HSE06 ΔSCF on r2SCAN+rVV10 geometries run on clean (10-10)-oriented AlN surface, F atom (bonded to Al of the surface; the lower in binding energy of 2 such) of reacted MoF6 (split into F4Mo (on Al and N) and 2 × F (on Al)), surface coverage 1.08 nm⁻² (remark: not checked against measurements; other products may be lower) finished: core-level F 1s binding-energy shift (relative to F bonded to Mo in gaseous MoF6) = -4.93 eV
HSE06 run on ordered Hf0.5Zr0.5O2 (Pc), pair made of a Ti-on-Hf substitution and a Ga-on-Hf substitution, polar orthorhombic phase, Hf and Zr in alternate (001) planes, charge 0, spin 1/2, about C1 symmetry, nucleus: Zr with 7 O at 2.03 to 2.25 Å, 2.18 Å from the atom with the most spin (remark: hardly checked against measurements for such a metal; a lower, rearranged state exists; the isotropic part is numerically unsure by about 3 MHz; the isotropic part lacks core polarization) finished: principal ⁹¹Zr hyperfine value (smallest in size) = 4.90 MHz, principal ⁹¹Zr hyperfine value (middle in size) = 5.74 MHz, principal ⁹¹Zr hyperfine value (largest in size) = 6.18 MHz
LAK on r2SCAN geometries run on a-InGaZnO (In:Ga:Zn = 2:1:3), Zn atom (with a share of the trapped electrons; neighbours O at 2.00, 2.02 and 2.03 Å; nearest metal In at 2.58 Å; 2.36 Å from the defect) at interstitial H (charge -1; as a hydroxyl; nearest metals Zn at 2.4 Å, Ga at 2.4 Å, Zn at 2.4 Å, Zn at 2.7 Å and Ga at 3.1 Å) (remark: such values missed their lab check; a learned potential made the glass; it may ionize in a larger cell; metals trap two of the electrons, and in HSE06 such forms are almost never as stable as charge +1) finished: quadrupole coupling C_Q of ⁶⁷Zn = 31.4 MHz, field-gradient asymmetry η = 0.07
rev-vdW-DF2 run on reaction H2O(a) + I(a) → HI(a) + OH(a) on Al-terminated (110) D0₂₃-ZrAl3 (remark: not checked against measurements) finished: reaction energy (each species adsorbed separately) = 0.50 eV
B3LYP-D4/C-PCM run on first transition state in the aqueous oxidation of the Si-Ge bond of SiH2-Ge on an edge of a ten-atom cage cut from silicon and capped with H, as on a (100) face, with Si elsewhere (a cluster model of SiGe) by HO2⁻, 3 further explicit waters, etchant at 1 mol/L, multistep oxidation; at this point: Si-O forms finished: Si-Ge distance (bond to the leaving group) = 2.390 Å, magnitude of the imaginary frequency = 77 cm-1, Si-O distance (forming bond) = 2.267 Å, angle between the forming bond and the bond to the leaving group = 86 degrees
HSE06 run on cubic C (Fd-3m), Si-vacancy complex, charge 0, spin 1, about D3d symmetry, nucleus: C with 4 C at 1.52 to 1.55 Å, 1.52 Å from the atom with the most spin, mean of 12 alike finished: principal ¹³C hyperfine value (smallest in size) = -0.60 MHz, principal ¹³C hyperfine value (middle in size) = -3.29 MHz, principal ¹³C hyperfine value (largest in size) = -4.02 MHz, core-polarization part of the isotropic ¹³C hyperfine coupling = -0.72 MHz
PBEsol on r2SCAN geometries run on single interstitial Sb atom in a-Ni50Zr50, initially placed in the largest voids and relaxed, averaged over sites (remark: the same calculation in r2SCAN missed its lab check; a learned potential made the glass; single hops understate the barrier to diffusion) finished: barrier of the easiest single hop = 1.00 eV
r2SCAN ΔSCF on r2SCAN+rVV10 geometries run on amorphous SiO2 with a surface OH density of 4.1 nm⁻², Si atom (in C3H9OSi; bonded to H, O and C, and to O of the surface) of the adsorbed product of the step O-H* + SiHMe(OEt)2 → O-SiHMe(OEt)* + EtOH, surface coverage 0.69 nm⁻² (remark: its lab check passed, but had no case like this; one small patch, and a learned potential made the glass; the surface is metastable, as it has a lower form; the product may have lower forms) finished: core-level Si 2p3/2 binding energy (from the vacuum level of the adsorbate-free surface, calibrated to one measured line) = 107.51 eV, core-level Si 2p3/2 binding-energy shift (relative to the substrate's own line) = -1.35 eV, initial-state part of the Si 2p3/2 shift (relative to the substrate's own line) = -1.40 eV, final-state (screening) part of the Si 2p3/2 shift (relative to the substrate's own line) = 0.05 eV
RPBE on rescaled rev-vdW-DF2 geometries run on Ru in place of one Al atom in the top plane of the Al-terminated NiAl(100) surface (remark: the same calculation in rev-vdW-DF2 missed its lab check on pure metals; the clean slab may be magnetic) finished: substitution energy (Ru taken from solid Ru, Al returned to solid Al) = 0.73 eV
r²SCAN run on amorphous Ga2O3 (a-Ga2O3), O atom (bonded to 3 Ga; 2.79 Å from the defect) at interstitial H (charge +1; as a hydroxyl; nearest metals Ga at 2.5 Å, Ga at 2.5 Å, Ga at 2.8 Å, Ga at 2.9 Å and Ga at 3.2 Å) (remark: not checked against measurements; a learned potential made the glass; includes a lasting rearrangement of the glass; without the cell's charged background, about 0.2 eV higher per unit of positive charge; with the core hole its sign may differ) finished: initial-state O 1s binding-energy shift (relative to its element's mean in the defect-free film) = 0.38 eV, initial-state O 1s binding-energy shift (relative to the same atom without the defect) = 0.04 eV
harmonic transition-state theory on optB88-vdW//rev-vdW-DF2 run on the reaction Al(C2H5)3* → Al(C2H5)2* + C2H5* on Al/Sc-terminated Al3Sc(111) precovered with 2.5 acac per nm², 2.03 nm² cell, acac: acetylacetonate (remark: the same calculation in rev-vdW-DF2 missed its lab check on clean surfaces' barriers; the layer rearranges into a higher form than its reference, and a lower one may exist; may be too fast, as any rise to the separated fragments isn't counted) finished: log10 of the forward rate constant in s⁻¹ (200 °C) = 6.0, log10 of the forward rate constant in s⁻¹ (300 °C) = 7.2, log10 of the forward rate constant in s⁻¹ (400 °C) = 8.0
r²SCAN run on 4H-SiC (P63mc), pair made of a Si antisite on the C site and a F-on-C substitution, 4H structure, charge state +1, at the carbon site coordinated by 4 silicon atoms at 1.89 Å (remark: such values missed their lab check) finished: initial-state C 1s binding-energy shift from the perfect crystal (mean over 2 atoms 2.5 Å from the defect's centre) = 0.39 eV, initial-state C 1s binding-energy shift from the perfect crystal (one atom 3.3 Å from the defect's centre) = 0.88 eV, initial-state C 1s binding-energy shift from the perfect crystal (one atom 3.4 Å from the defect's centre) = 0.93 eV, initial-state C 1s binding-energy shift from the perfect crystal (mean over 2 atoms 3.8 Å from the defect's centre) = 0.41 eV, initial-state C 1s binding-energy shift from the perfect crystal (one atom 4.4 Å from the defect's centre) = 0.75 eV
LDA + Landauer transport run on Σ9 (114) twin boundary in B20 CoSi (remark: the same calculation in r2SCAN missed its lab check on pure metals' clean boundaries; sensitive to the cell, as the crystal has few channels; its magnetic state is unsure) finished: specific resistance = 25.9 fΩ m², mean electron reflection probability = 67.0 %, Landauer conductance per area = 0.02582 ×10¹⁵ S/m²
r²SCAN run on interstitial Ag in borosilicate glass at 4 B : 15 Si, total charge +1, sample mean over the set of cells (remark: the glass is a bond-switching model) finished: Bader charge of Ag (at the start of migration) = 0.78 e, net spin moment (at the start of migration) = 0.0 μB, distance from Ag to its nearest atom (at the start of migration) = 2.45 Å, strain energy of the glass (at the start of migration) = 0.38 eV
PBE0-D3(BJ)//ωB97X-D3(BJ) run on gas-phase silylation Cu(dmap)2 + SiH2Cl2 → Cu(SiHCl2)(dmap) + Hdmap, Hdmap: 1-dimethylamino-2-propanol, dmap: 1-dimethylamino-2-propoxide (remark: not checked against measurements) finished: transition-state enthalpy at 298 K (relative to the separated reactants, doublet path, step 2 of 2) = 36.1 kJ/mol
PBE0-D3(BJ)//ωB97X-D3(BJ) run on product complex of the gas-phase ligand exchange Cu(dmap)2 + AlCl3 → Cu(dmap)Cl + Al(dmap)Cl2, doublet; dmap: 1-dimethylamino-2-propoxide (remark: not checked against measurements) finished: enthalpy at 298 K relative to the separated reactants = -325.0 kJ/mol
PBEsol run on ZrN (Fm-3m), randomly placed W atoms on Zr sites, 2.9 per 100 lattice sites, or 6% of the Zr sites finished: density = 7.86 g/cm³, volume change from the perfect crystal with as many sites (uncertain by 0.5 points or more) = -1.1 %
r2SCAN on r2SCAN+rVV10 geometries run on bare (111)-oriented copper surface, intact adsorbed POCl3, surface coverage 1.14 nm⁻² (remark: at best metastable, as a reacted form is lower) finished: work function with the adsorbate = 3.70 eV
ωB97M-V/SMD//B3LYP-D4 run on the aqueous cleavage of the In-N bond of InF2(H2O)-NHIn(OH)2(H2O) (a cluster model of InN) by HCl, 3 further explicit waters, etchant at 1 mol/L, its parts already together, a path on which the metal first binds the new group (remark: this method missed its lab check; the metal has fewer neighbors than in many solids, so may react far more easily than its film; the metal may hold too few waters; ωB97M-V's barriers on metals are below measured ones; forms with a further bridge, which can be much lower, were left out) finished: Gibbs energy barrier at 25 °C (largest rise from the reactants or any minimum reached first) = 75.6 kJ/mol, log10 of the Eyring rate per bond in s⁻¹ (25 °C, 1 mol/L of preassociated etchant) = -0.5
r²SCAN run on cubic RhAl (Pm-3m), [100] tensile deformation with full transverse and shear relaxation finished: distance between the Rh-Rh neighbours that the load stretches most (at 0% tensile strain) = 2.976 Å, distance between the Rh-Rh neighbours that the load stretches most (at 1% tensile strain) = 3.006 Å, distance between the Rh-Rh neighbours that the load stretches most (at 2.5% tensile strain) = 3.051 Å, distance between the Rh-Rh neighbours that the load stretches most (at 5% tensile strain) = 3.125 Å, distance between the Rh-Rh neighbours that the load stretches most (at 7.5% tensile strain) = 3.200 Å, distance between the Rh-Rh neighbours that the load stretches most (at 10% tensile strain) = 3.274 Å
r2SCAN+rVV10 run on a 2-atom Mn cluster on monolayer 1T-PtSe2, lowest form found, unreacted with the surface (remark: this method missed its lab check; rests on an intact structure that is metastable against reacting with the surface; the flat form isn't level) finished: binding energy per atom against isolated adatoms (positive if bound) = 0.47 eV, energy to detach one atom as an isolated adatom = 0.95 eV
PBEsol on r2SCAN geometries run on cubic HfC (Fm-3m), interstitial Ga (remark: not checked against measurements) finished: solution energy (against bulk Ga) = 6.98 eV
TASK on r2SCAN geometries run on diamond (Fd-3m structure) in which arsenic substitutes for 1.56% of the carbon atoms (2.8×10²¹ impurities per cubic centimeter), periodic dopants in the neutral charge state, lattice vectors of the r2SCAN-relaxed undoped host, spin-orbit effects omitted (remark: not checked against measurements) finished: dopant scattering potential for electrons (rms matrix element times cell volume, between states 0.88 Å⁻¹ apart and 0.00 eV from the band edge) = 38 eV Å³
PBEsol ΔSCF on r2SCAN geometries run on monoclinic HfO2 (P21/c), pair made of a W-on-Hf substitution and a Sc-on-Hf substitution, charge +1, atom: O with 1 W at 1.86 Å, 1 Hf at 2.18 Å and 1 Sc at 2.30 Å, 1.9 Å from the defect (remark: such values missed their lab check) finished: core-level O 1s binding-energy shift (relative to the same site in the perfect crystal) = 0.77 eV, core-level O 1s binding-energy shift (relative to the mean over O's sites in the perfect crystal) = 0.54 eV
rev-vdW-DF2 run on W(110) with no preadsorbed species, band of the W-O stretch of O bonded to Mo and three W (mixed with the Mo-O stretch of O bonded to Mo and three W; the 2nd highest in wavenumber of 3 such; 2 modes per cell) at the reacting site after the step MoO2Cl* → MoO2* + Cl* (earlier: MoO2Cl2 dissociates at its bond to Cl), lateral cell size 1.1 nm² (remark: not checked against measurements; other bonds also changed, which the equation doesn't show; the product may have lower forms) finished: infrared intensity (per cell, field normal to the surface) = 0.6 km/mol
PBEsol on HSE06 geometries run on hexagonal La2O3, Zr-on-La substitution, charge 0, spin 1/2, about Cs symmetry, nucleus: La with 7 O at 2.32 to 2.79 Å, 3.72 Å from the atom with the most spin (remark: hardly checked against measurements for such a metal; this charge is never the stable one; the isotropic part lacks core polarization) finished: isotropic ¹³⁹La hyperfine coupling a = 48.0 MHz, axial ¹³⁹La hyperfine coupling b (A∥ = a + 2b) = -0.81 MHz
ωB97M-V/SMD//B3LYP-D4 run on H3PO4 cleavage of the Ti-N bond in Ti(NH2)3-NHTi(NH2)3, a cluster model of N-rich Ti nitride, in aqueous solution, 3 extra explicit H2O, [etchant] = 1 M, incoming ligand coordinates to the metal first (remark: this method missed its lab check; includes the metal's uptake of water; the metal may hold too few waters; forms with a further bridge, which can be much lower, were left out) finished: electronic energy of the reactant complex relative to the separated reactants = -586.4 kJ/mol, electronic energy of the first transition state relative to the separated reactants (Ti-O forms) = -576.9 kJ/mol, electronic energy of the intermediate relative to the separated reactants (with the bond whole and a new group other than water on the metal) = -642.9 kJ/mol, electronic energy of the second transition state relative to the separated reactants (Ti-O forms and Ti-N breaks) = -581.3 kJ/mol
LAK on r2SCAN geometries run on amorphous In-Ga-Zn oxide (In:Ga:Zn = 5:1:3), In atom (neighbours O at 2.13, 2.18, 2.19, 2.20 and 2.60 Å; nearest metal Zn at 3.06 Å; 2.04 Å from the defect) with the most spin in its sphere at an O vacancy with one H 2.4 Å away (charge 0; as H on metal; the missing O was bonded to 2 In, 1 Ga and 1 Zn; the metals nearest to the vacant site are In at 2.0 Å, In at 2.0 Å, In at 2.6 Å, In at 3.3 Å and Ga at 3.5 Å) (remark: a learned potential made the glass; the structure isn't a minimum in HSE06; it may ionize in a larger cell; this form is never the stable one in HSE06) finished: net s spin on the atom (in its PAW sphere) = 0.098 electrons, net p spin on the atom (in its PAW sphere) = 0.050 electrons, net d spin on the atom (in its PAW sphere) = 0.005 electrons
r2SCAN ΔSCF on r2SCAN+rVV10 geometries run on amorphous InGaZnO4 with a surface OH density of 6.9 nm⁻², Cl atom (in ClHInO; bonded to In; accepting an H bond from O) of the adsorbed product of the step O-InCl2* + H2O → O-InCl(OH)* + HCl (earlier: InCl3 monomer binds at O-H and loses Cl as HCl), surface coverage 0.86 nm⁻² (remark: its lab check passed, but had no case like this; one small patch, and a learned potential made the glass; the surface is metastable, as it has a lower form; the product may have lower forms) finished: core-level Cl 2p3/2 binding energy (from the vacuum level of the adsorbate-free surface, calibrated to one measured line) = 203.53 eV
HSE06 run on adatom of H on free-standing monolayer ZrNCl (β) (remark: depends on the cell's size; the same atoms are lower as another defect; such values missed their lab check) finished: transition level above valence band (+1/0) = 2.47 eV, transition level below conduction band (+1/0) = 0.42 eV, transition level relative to the vacuum level (+1/0) = -4.96 eV
r²SCAN run on sodium at the coincidence-lattice interface of copper (111) with the (0001) face of β-phase Si3N4, solute coverage 1 atom per 0.50 nm², 9:1 coincidence cell, 0° rotation, Si3N4 strained -0.3% and -0.3% (remark: this method missed its lab check; an idealized interface, with no sites tried inside the Si3N4; may not be fully relaxed; the conductor would break within itself first; the fracture surfaces are metastable; includes a transfer of charge that parted faces wouldn't have) finished: Rice-Wang change in the work of separation per solute atom (negative if embrittling) (solute on the Si3N4 fracture surface) = -2.23 eV, change in the work of separation per area (solute on the Si3N4 fracture surface) = -0.72 J/m²
HSE06 on r2SCAN geometries run on amorphous In-Ga-O with In:Ga = 3:1, O atom (bonded to 4 In; to 3 In without the defect; 3.57 Å from the defect) at interstitial H (charge -1; as H on metal; nearest metals In at 1.8 Å, In at 2.1 Å, In at 2.3 Å, In at 2.8 Å and In at 3.5 Å) (remark: such values missed their lab check; a learned potential made the glass; usually not the lowest form at this charge) finished: quadrupole coupling C_Q of ¹⁷O = 2.67 MHz